Crystal & Case & Theory & Remark & VBM energy with the top-side vacuum level set to zero [eV] & E_CBM w.r.t. the vacuum above the top surface [eV] \\
\hline
heterobilayer of SnSSe over GaSe, AbbA BcA stacked, with the SnSSe layer's S, Sn and Se planes in that order going up & sites lettered from the bottom, anions in capitals, strained to a common lattice & DFT (LDA) & not checked against measurements & -5.746 & -5.293 \\